{"formula": "CaZrGeO5", "sg": "P-1", "xc": "DFT (r2SCAN)", "density ρ [g/cm3]": 4.43, "formation energy with respect to competing phases [meV atom⁻¹]": 10, "cohesive energy of the solid [eV atom⁻¹]": 6.21}
{"formula": "Al2CO", "sg": "R-3m", "xc": "DFT (r2SCAN)", "density ρ [g/cm3]": 3.44, "formation energy with respect to competing phases [meV atom⁻¹]": 85, "cohesive energy of the solid [eV atom⁻¹]": 5.83, "expt.": "Al2CO (wurtzite, P63mc): density = 3.09 g/cm³ (X-ray density)"}
{"formula": "Sc9Al3O2", "sg": "P-3m1", "xc": "DFT (PBEsol)", "density ρ [g/cm3]": 3.45, "formation energy with respect to competing phases [meV atom⁻¹]": 20, "density of states at the Fermi level [per eV per atom]": 1.06}
{"formula": "Th2AgZnSi2", "sg": "Pmm2", "xc": "r²SCAN+rVV10", "density ρ [g/cm3]": 8.88, "formation energy with respect to competing phases [meV atom⁻¹]": 10, "cohesive energy of the solid [eV atom⁻¹]": 5.10, "density of states at the Fermi level [per eV per atom]": 0.48}
{"formula": "Hf5Sn2", "sg": "Cmcm", "xc": "DFT (r2SCAN)", "density ρ [g/cm3]": 11.96, "formation energy with respect to competing phases [meV atom⁻¹]": 39, "cohesive energy of the solid [eV atom⁻¹]": 5.77, "density of states at the Fermi level [per eV per atom]": 0.55}
{"formula": "NaGaTe2", "sg": "I4/mcm", "xc": "DFT (r2SCAN)", "density ρ [g/cm3]": 4.97, "formation energy with respect to competing phases [meV atom⁻¹]": 8, "cohesive energy of the solid [eV atom⁻¹]": 2.83}
{"formula": "ZrSnO4", "sg": "P2/c", "xc": "DFT (r2SCAN)", "density ρ [g/cm3]": 6.21, "formation energy with respect to competing phases [meV atom⁻¹]": 40, "cohesive energy of the solid [eV atom⁻¹]": 6.15}
{"formula": "Ta4SiTe4", "sg": "Pbam", "xc": "r²SCAN+rVV10", "density ρ [g/cm3]": 8.90, "formation energy with respect to competing phases [meV atom⁻¹]": -76, "cohesive energy of the solid [eV atom⁻¹]": 5.93, "density of states at the Fermi level [per eV per atom]": 0.08}
{"formula": "Ba2Lu2O5", "sg": "Ima2", "xc": "r²SCAN+rVV10", "density ρ [g/cm3]": 7.35, "formation energy with respect to competing phases [meV atom⁻¹]": 49, "cohesive energy of the solid [eV atom⁻¹]": 6.48}
{"formula": "Pd2AgBi", "sg": "Fm-3m", "xc": "DFT (r2SCAN)", "density ρ [g/cm3]": 12.10, "formation energy with respect to competing phases [meV atom⁻¹]": 17, "cohesive energy of the solid [eV atom⁻¹]": 3.53, "density of states at the Fermi level [per eV per atom]": 0.34}
{"formula": "Li4Ti3Nb2V3O16", "sg": "Cm", "xc": "DFT (r2SCAN)", "density ρ [g/cm3]": 4.36, "formation energy with respect to competing phases [meV atom⁻¹]": 26, "cohesive energy of the solid [eV atom⁻¹]": 6.14}
{"formula": "Mg2SnSe4", "sg": "I-4", "xc": "r²SCAN+rVV10", "density ρ [g/cm3]": 4.17, "formation energy with respect to competing phases [meV atom⁻¹]": 58, "cohesive energy of the solid [eV atom⁻¹]": 3.53}